First-principles data

| Compound | System | Functional | Atomic spin population (Voronoi partitioning) [electrons] |
|---|---|---|---|
| rutile germanium oxide | tungsten-for-germanium substitution, charge +1, spin 1/2, about D2h symmetry, nucleus: W with 6 O at 1.92 to 1.94 Å, part of the defect and with the most spin | r2SCAN on HSE06 geometries | 0.733 |